When the Ga_C defect in 4H-SiC [#186] (4H phase, 1×10²⁰ cm⁻³ defects on C h sites, charge state -1, without free-carrier scattering) is calculated with r²SCAN + T-matrix and Boltzmann transport (remark: this method missed its lab check on dopants that give free carriers; the defect's scattering is probably a little low), the average phonon-defect scattering rate at 2 THz is 0.58 ns⁻¹, the average phonon-defect scattering rate at 3 THz is 4.7 ns⁻¹, the average phonon-defect scattering rate at 4 THz is 41 ns⁻¹, the average phonon-defect scattering rate at 6 THz is 190 ns⁻¹, the average phonon-defect scattering rate at 8 THz is 110 ns⁻¹ and the average phonon-defect scattering rate at 12 THz is 110 ns⁻¹.
We ran ωB97X-D3(BJ) on gaseous PH2(OEt) (name: ethoxyphosphine) and found that its Hirshfeld atomic charge of P is 0.14 e, its Hirshfeld charge on each terminal H atom bonded to the central P is -0.02 e and its ethoxide ligand charge (Hirshfeld) is -0.10 e.
We ran ωB97M-V//ωB97X-D3(BJ) on the gas-phase dissociative ionization e⁻ + Sn(OH)(dmap) → Sn(OH) + dmap⁺ (rearranged) + 2 e⁻ (dmap: 1-dimethylamino-2-propoxo) (remark: not checked against measurements) and found that its thermochemical reaction threshold ΔE(0 K) is 8.95 eV.
We ran r²SCAN on HSE06 geometries on Li on Ga's site in wurtzite GaN [P63mc] (charge 0, spin 1, about Cs symmetry) and found that its summed spin population Σρ(Ga) is -0.05 electrons, its summed spin population Σρ(Li) is 0.04 electrons and its summed spin population Σρ(N) is 2.01 electrons.
We ran HSE06 on the (C_N + C_N) complex in Si2N2O [#36] (charge +1, spin 1/2, about C1 symmetry, nucleus: C with 3 Si at 1.82 to 1.87 Å, part of the defect and with the most spin) (remark: this charge is never the stable one) and found that its smallest-magnitude principal component of the carbon-13 HFC tensor is -5.83 MHz, its middle principal component of the carbon-13 HFC tensor (ordered by magnitude) is -17.8 MHz, its largest-magnitude principal value of the ¹³C hyperfine tensor is 168 MHz and its core-polarization correction to the ¹³C Fermi-contact hyperfine coupling is -60.6 MHz.
When H scission step AlH3(N(CH3)3)* → AlH2(N(CH3)3)* + H* on the Al/Ni termination of NiAl(110) is calculated with optB88-vdW//rev-vdW-DF2 (remark: this method puts whole depositions too far uphill), the reaction energy with each species adsorbed separately is -0.08 eV.
We ran RPBE on pseudomorphic Os on bare TiC(100) (remark: the same calculation in r2SCAN+rVV10 missed its lab check on wetting) and found that its ΔEf (ML 1) per atom vs. unstrained bulk metal, negative for wetting is 1.67 eV, its ΔE per atom for adding monolayer 2 from unstrained bulk metal is -0.19 eV, its ΔE per atom for adding monolayer 3 from unstrained bulk metal is 0.95 eV, its change in surface energy on adding the first monolayer, relative to the bulk metal is 2.87 J m⁻² and its cohesive energy per atom of the first monolayer on the substrate, including film–substrate bonding, vs. free atoms (positive = bound) is 5.92 eV.
We ran ωB97M-V/SMD//B3LYP-D4 on the third transition state in the aqueous cleavage of the Si-N bond of SiH2(NH2)-NHSiH3 (a cluster model of hydrogen-rich nitride or polysilazane) by water (helped by H3PO4) (3 further explicit waters, etchant at 1 mol/L, associative path; at this point: Si-O forms) and found that its Wiberg bond order (WBO) of the silicon–nitrogen bond to the leaving group is 0.46, its intrinsic atomic orbital partial charge on the central silicon atom is 1.25 e, its intrinsic atomic orbital (IAO) charge of the departing nitrogen is -0.92 e and its Wiberg bond index of the forming Si–O bond is 0.14.
We ran HSE06 on the (W_In + Zn_Ga) complex in InGaZnO4 [#10] (no cation disorder, lowest-energy defect geometry at each charge) (remark: the supercell may bias an open shell's anisotropy; a charge isn't stable at this strain; not checked against measurements) and found that its formation energy relative to the unstrained crystal at +1.5% hydrostatic volume strain, defect charge 0 is -14 meV and its strain-induced shift in formation energy under +2% in-plane biaxial strain on (001), charge state q = 0 is 46 meV.
When a Ga atom (bonded to 4 O; 3.18 Å from the defect) at interstitial H (charge -1; as H on metal; nearest metals Ga at 1.6 Å, Ga at 2.0 Å, Ga at 2.4 Å, In at 3.1 Å and Ga at 3.2 Å) in amorphous In-Ga oxide (In:Ga = 1:5) is calculated with r2SCAN (remark: such values missed their lab check; a learned potential made the glass; usually not the lowest form at this charge), the C_Q(⁷¹Ga) is 9.6 MHz and the EFG asymmetry parameter η is 0.62.
We ran r²SCAN+rVV10 on wurtzite-structure Al0.75Sc0.25N with 8.33% of its cation sites occupied by La (film orientation (0001), -3% biaxial strain, Al32Sc12La4N48 simulation cell, one quasi-random structure) and found that its volume per cation is 23.14 Å3, its unit-cell c/a ratio is 1.641, its ⟨u⟩ is 0.3801 and its in-plane film stress, averaged over the two in-plane directions (tensile > 0) is -9.8 GPa.
When WF6 on hydroxylated β-phase Ga2O3(010), 5.8 terminal and 5.8 bridging OH per nm² (coverage 0.73 per nm², reacted: WOF6 (with O from the surface, on Ga)) is calculated with r²SCAN+rVV10 (remark: not checked against measurements; other products may be lower), the adsorption energy with surface reaction, referenced to the gas-phase molecule (exothermic negative) is -1.77 eV.
We ran HSE06//r²SCAN+rVV10 on the removal of one surface atom as AlF3(g) on originally bare (0001) face of alpha-Al2O3 with 5.1 oxygen atoms removed per square nanometer and 2 F put in place of each (A = 1.37 nm² per surface cell) (remark: not checked against measurements; an upper bound) and found that its ΔE_removal at the most favorable site found, with any ligands drawn from the surface is 3.36 eV.
We ran ωB97M-V/SMD//B3LYP-D4 with no outer waters on the aqueous equilibrium [Ru(H2O)6]³⁺ + C7H5N2⁻ ⇌ [Ru(C7H6N2)(OH)(H2O)4]²⁺ + H2O (ligand, in any protonation state: benzimidazole) (remark: this method missed its lab check; the method's mean absolute error on like measurements is 8.1 log units) and found that its log K for binding at 25 °C is 31.9 and its standard Gibbs energy of reaction (ΔrG°) at 25 °C is -182.3 kJ mol⁻¹.
We ran r2SCAN on N at the coincidence interface of Ru(0001) with bcc Ta(110) (one solute atom per 0.76 nm², matched at 6:5 surface cells, rotated by 19.5°, Ta strained by 0.2% and -1.8%) (remark: this method missed its lab check; an idealized interface, with no sites tried inside the Ta; the conductor would break within itself first) and found that its solute-induced change in the work of separation per solute atom in the Rice-Wang model, solute on the Ru side after fracture (negative = embrittling) is 0.72 eV and its ΔW_sep (solute on the Ru fracture surface) is 0.15 J m⁻².
We ran RPBE on the F-doped (11-22)[1-100] symmetric tilt GB in hcp Ru (Γ = 1/0.95 atoms/nm²) (remark: the same calculation in r2SCAN missed its lab check) and found that its solute binding energy at the most stable site relative to a substitutional site in bulk Ru, negative if bound is -0.93 eV.
We ran PBEsol on rocksalt SnP and found that its lattice parameter a is 5.514 Å. Measurements on it find a = 5.536 Å (NaCl type, high-pressure phase quenched to ambient, powder X-ray diffraction).
We ran r2SCAN on wurtzite AlN with substitutional Si (2.08% of cations) and substitutional C (2.08% of anions) (fully relaxed, single Al47SiCN47 SQS) (remark: the same calculation in r2SCAN+rVV10 missed its lab check) and found that its high-frequency dielectric constant perpendicular to the c axis is 4.22 and its electronic dielectric constant along [0001] is 4.42.
When the third transition state in the aqueous cleavage of the Ge-S bond of Ge(OH)3-SGeH3 (a cluster model of sulfur-passivated germanium) by HF with H3O⁺ (3 further explicit waters, etchant at 1 mol/L, its parts already together, associative path; at this point: Ge-S breaks) is calculated with ωB97M-V/SMD//B3LYP-D4, the Wiberg bond order (WBO) of the germanium–sulfur bond to the leaving group is 0.21, the intrinsic atomic orbital partial charge on the central germanium atom is 1.78 e and the intrinsic atomic orbital (IAO) charge of the departing sulfur is -0.28 e.
We ran ωB97M-V/SMD//B3LYP-D4 on the reaction in which H2O2 in water oxidizes the germanium–silicon bond of the SiGe model cluster Ge(SiH3)(OH)2-SiH3 (no further explicit waters, etchant at 1 mol/L, one-step oxidation) (remark: this method missed its lab check; B3LYP-D4 and ωB97M-V disagree, so the saddle may be misplaced; a lower path may exist; probably too high, as this functional overestimates saddles with a long O-O bond; ωB97M-V's barriers for Ge and SiGe are far above those from measured etch rates) and found that its in vacuo electronic energy contribution to the free energy of activation at 25 °C is 109.9 kJ mol⁻¹, its ΔΔG‡_solv (continuum model, 25 °C) is 8.2 kJ mol⁻¹, its zero-point correction to the Gibbs free energy barrier at 25 °C is 1.5 kJ mol⁻¹, its thermal enthalpy component of the free energy barrier at 25 °C is 0.6 kJ mol⁻¹ and its entropic contribution (−TΔS‡) to the Gibbs free energy of activation at 25 °C is 39.1 kJ mol⁻¹.
We ran r2SCAN on the (F_O + Ga_Sn) complex in rutile SnO2 (charge 0, atom: F with 2 Sn at 2.14 to 2.16 Å, 1 Ga at 2.29 Å and 1 O at 2.59 Å, part of the defect) and found that its ground-state Bader charge of F is -0.79 e.
We ran HSE06 (relaxed in HSE06) on O_i in a-In-Ga-Zn-O (In:Ga:Zn = 5:1:3) (at a site where it rests at charge 0 as a peroxide ion, with O bonded to Zn at 2.02 Å, Zn at 2.10 Å, In at 2.23 Å, and O bonded to Zn at 2.00 Å, In at 2.31 Å) (remark: a learned potential made the glass; not checked against measurements, and a related check on crystals missed; one site in one model) and found that its trap depth Ec − Et (0/−1) is 0.71 eV, its trap depth Ec − Et (−1/−2) is 1.07 eV, its trap level Et − Ev (0/−2) is 1.27 eV, its trap level Et − Ev (0/−1) is 1.44 eV and its trap level Et − Ev (−1/−2) is 1.09 eV.
When the reaction Si-O + NH3 → Si-NH2 + H-O of one molecule with one Si-O bond in amorphous Al2SiO5 (at the bond with the lowest transition state found) is calculated with r²SCAN+rVV10 (remark: barely checked against measurements; a learned potential made the glass; probably about 0.2 eV too low, to judge by coupled cluster on molecules; the search is unsure in glasses with a metal; the attacked bond doesn't fully break; includes the molecule's move from another atom, where it may react more easily), the barrier height from the molecule's lowest-energy configuration adjacent to the bond is 1.25 eV.
We ran a collision-limit estimate on r²SCAN-D4//PBE0-D3(BJ) on the gas-phase reaction Sc(dmap)3 → Sc(dmap)2 + dmap (dmap: 1-dimethylamino-2-propoxo) (remark: not checked against measurements; the functionals disagree widely) and found that its upper-bound log10 k(p→∞) at 200 °C, with k in s⁻¹ is -29.5, its upper-bound log10 k(p→∞) at 300 °C, with k in s⁻¹ is -20.5 and its upper-bound log10 k(p→∞) at 400 °C, with k in s⁻¹ is -14.2.
We ran HSE06-D3(BJ)//r²SCAN+rVV10 with a ωB97M-V cluster correction on the etch step (*Ge)(*GeH)2GeH + HBr(g) → (*Ge)(*GeH)2GeBr + H2(g) (HBr replacing H) on (110) surface of germanium with every outermost atom terminated by a single hydrogen atom (1.36 nm² slab model) (remark: not checked against measurements; includes a rearrangement after desorption) and found that its desorption energy E_des of the volatile product is -0.58 eV.
When the dissociation of SiBrI* into SiBr* and I* on the Si-terminated HfSi(210) surface (lattice parameters b < c < a) is calculated with rev-vdW-DF2 (remark: this method missed its lab check), the intrinsic activation energy of the surface step, from the adsorbed reactant is 0.13 eV.
We ran r²SCAN-D4//ωB97X-D3(BJ) on the gas-phase dissociative ionization e⁻ + InMe(tBu) → In(tBu)⁺ + CH3 + 2 e⁻ (remark: not checked against measurements) and found that its thermochemical reaction threshold ΔE(0 K) is 7.40 eV.
We ran DD-r²SCAN on C on Si's site next to interstitial H in diamond cubic Si [Fd-3m] (net spin 1 μB at charge 0 and 0 μB at charge -1) (remark: from an extrapolated curve; such barriers missed their lab check, and real ones can be far lower) and found that its height of the crossing point above the initial-state minimum in the configuration coordinate diagram, hole capture at q = -1 is 1.46 eV.
When the reaction MoCl5 → MoCl4* + Cl* at a full inhibitor layer of acetic acid (bound by AcOH → C2H3O2* + ½ H2; 6.7 per nm²), less one molecule per cell, on Cu(111) (clean surface) (supercell area 1.48 nm², p_gas = 10 Pa) is calculated with transition-state theory on optB88-vdW//r²SCAN+rVV10 (remark: not checked against measurements; from a constrained structure, not a true saddle; the adsorbed precursor is ionized, so this holds only at about one per cell; the inhibitors move aside, over an unknown barrier; the product can fall back, so it assumes a further step that takes 1 s; the top may be a constrained point on the way into the layer; with estimated vibrations), the log₁₀ of the net reaction rate per surface site (s⁻¹) at 250 °C, side reactions ignored is 3.9, the log₁₀ of the net reaction rate per surface site (s⁻¹) at 400 °C, side reactions ignored is 0.4 and the log₁₀ of the net reaction rate per surface site (s⁻¹) at 550 °C, side reactions ignored is -2.1.
We ran rev-vdW-DF2 on one platinum atom incorporated on the iridium sublattice of IrSi at 3.5 Å below the silicon-terminated (011) face (crystal axes b, a, c in order of increasing length) (remark: this method missed its lab check on pure metals) and found that its Pt_Ir defect formation energy with chemical potentials from solid Pt and solid Ir is -0.31 eV.
When the C_Al defect in zincblende AlP (+1 charge state, excluding phonon scattering by free carriers) is calculated with HSE06 (partly with r²SCAN force constants) + T-matrix and Boltzmann transport (remark: the same calculation in r2SCAN missed its lab check on dopants that give free carriers; the defect's scattering is probably a little low), the critical defect concentration for a 10% drop in κL at room temperature is 1.1e+19 cm^-3 and the critical defect concentration for a 50% drop in κL at room temperature is 1.9e+20 cm^-3.
When atomic O adsorbed on α-cristobalite SiO2(101) with 4.9 NH2 per nm² (coverage 0.61 per nm², reacted: NOH2 (with NH2 from the surface, on Si)) is calculated with HSE06-D3//r²SCAN+rVV10 (remark: not checked against measurements; the surface is metastable, as it has a lower form; other products may be lower), the adsorption energy with surface reaction, referenced to the gas-phase molecule (exothermic negative) is -3.08 eV.